Computed values

[N12] Zr4AlN3 [P63/mmc], neutral N vacancy (site 1 of 2), 48-atom cell, from the pure elements (remark: doubtful: it includes the strain energy of another functional's geometry): ΔEf = 2.96 eV
[DFT (LDA)] In₃Al₃P₅As [Pmm2], neutral missing P atom (VP) (site 3 of 5), 24-atom cell, from the pure elements (remark: doubtful: it includes the strain energy of another functional's geometry): ΔEf = 4.00 eV
[DFT-PBEsol] La2CoCuC [P4/mmm], neutral Co-on-C antisite, 30-atom cell, from the pure elements: ΔEf = 2.00 eV
[N12] LaYP₂ [P4/mmm], neutral missing La atom (VLa), 32-atom cell, from the pure elements (remark: doubtful: it includes the strain energy of another functional's geometry): ΔEf = 7.30 eV
[r²SCAN+SOC] NbMoSi [Pnma], neutral Si vacancy, 24-atom cell, from the pure elements (remark: doubtful: it includes the strain energy of another functional's geometry): ΔEf = 3.13 eV
[hybrid DFT (HSE06)] HgRhF₆ [R3̄], neutral Rh interstitial (Rhᵢ), 32-atom cell, from the pure elements (remark: doubtful: it includes the strain energy of another functional's geometry): ΔEf = -1.51 eV
[DFT-PBEsol] La2PdSb2 [P63mc], neutral La vacancy (site 1 of 2), 40-atom cell, from the pure elements: ΔEf = 4.67 eV
[DFT-PBEsol] LaRuGe₃ [I4mm], neutral missing La atom (VLa), 25-atom cell, from the pure elements: ΔEf = 5.03 eV
[hybrid DFT (HSE06)] SrYO [P1̄], neutral missing Sr atom (VSr) (12-fold site), 36-atom cell, from the pure elements (remark: doubtful: it includes the strain energy of another functional's geometry): ΔEf = 0.99 eV
[PET-OMat-S+D3(BJ) (machine-learned potential)] H8CdC4N6S4 [P-1], neutral S-on-C antisite (2-fold site), 46-atom cell, from the pure elements: ΔEf = 0.97 eV
[DFT-PBEsol] ScCoCuIn [F4̄3m], neutral missing In atom (VIn), 32-atom cell, from the pure elements: ΔEf = 3.25 eV
[DFT (r2SCAN)] Ba6RhPd2Au [R3], neutral Pd interstitial, 30-atom cell, from the pure elements: ΔEf = -0.81 eV
[rVV10] MoVS₃Se [P3m1], neutral missing Mo atom (Va_Mo) (next to 3 S and 3 Se), 36-atom cell, from the pure elements: ΔEf = 5.07 eV
[DFT-PBEsol] SrY2Al9 [R-3m], neutral Y interstitial, 48-atom cell, from the pure elements: ΔEf = 2.73 eV
[hybrid DFT (HSE06)] Sn₄Ge₂S₃Te₃ [Pm], neutral S interstitial (Sᵢ), 24-atom cell, from the pure elements (remark: doubtful: it includes the strain energy of another functional's geometry): ΔEf = 0.63 eV
[rMS-RPBEl] MgAu14Al [P4/mmm], neutral Au vacancy (site 5 of 5), 32-atom cell, from the pure elements (remark: doubtful: it includes the strain energy of another functional's geometry): ΔEf = 0.69 eV